DFT results

r2SCAN+rVV10 gives the reaction phenol → OPh* + H* (by O-H scission, opening one of the surface's Si-O bonds) on amorphous SiO2 with 4.1 OH per nm² (1.45 nm² cell) (remark: this method missed its lab check on barriers; a lower path may exist; one patch of a glass that a learned potential made; the adsorbed and transition states count from slightly different forms of the surface; the slab has a lower form) a ΔE‡ (from the adsorbed state) of 1.61 eV.

HSE06 on r2SCAN geometries gives an O atom (bonded to 2 In and 2 Zn; 3.30 Å from the defect) at an O vacancy holding one H (charge +1; as H on metal; the missing O was bonded to 2 In, 1 Ga and 1 Zn; nearest metals Ga at 1.8 Å, Zn at 2.2 Å, In at 2.6 Å, In at 2.8 Å and Ga at 3.3 Å) in a-InGaZnO4 obtained at a quenching rate of 270 K ps⁻¹ (remark: such values missed their lab check; a learned potential made the glass) a ¹⁷O QCC (C_Q) of -4.93 MHz.

r2SCAN+rVV10 predicts that a free-standing (100) film of 6 cation layers cut from non-polar orthorhombic (Pbcn) HfO2 (indexed on a 4.9 × 5.7 × 5.2 Å cell, with 1 × (O replaced by NH) on each face per 30 Å² cell) (remark: not checked against measurements; sensitive to the arrangement of H; the k-mesh can miss a band edge) has an ionisation potential averaged over the two faces of 6.21 eV, an E_vac − E_CBM averaged over both faces of 2.00 eV and a calculated electronic band gap (counting any surface states) of 4.2 eV.

LAK gives hcp Ru in P63/mmc (remark: not checked against measurements) a ballistic-limit conductance per cross-sectional area, current crossing the (0001) plane of 1.69 ×10¹⁵ S/m², a ballistic-limit conductance per cross-sectional area, current crossing the (10-10) plane of 1.42 ×10¹⁵ S/m², a ballistic-limit conductance per cross-sectional area, current crossing the (11-20) plane of 1.48 ×10¹⁵ S/m², a ballistic-limit conductance per cross-sectional area, current crossing the (10-11) plane of 1.63 ×10¹⁵ S/m² and a direction-averaged specific Sharvin conductance of 1.63 ×10¹⁵ S/m².

r2SCAN+rVV10//rev-vdW-DF2 gives Si2H6 on Cl-precovered Mo(110) (8.9 Cl/nm²) (simulation cell of 1.12 nm² in the surface plane) (remark: the same calculation in rev-vdW-DF2 missed its lab check on clean surfaces; an adsorbed state may be short-lived) an adsorbate binding energy (negative = attractive) of -0.32 eV.